Simulation summary

CdGe₂O₅ in Cmcm, #63 by HSE06 => computed min. direct gap 3.61 eV, computed E_gap with SO coupling 3.20 eV, D_calc 5.96 g/cm^3, E_hull (compound itself excluded from the hull) 116 meV atom⁻¹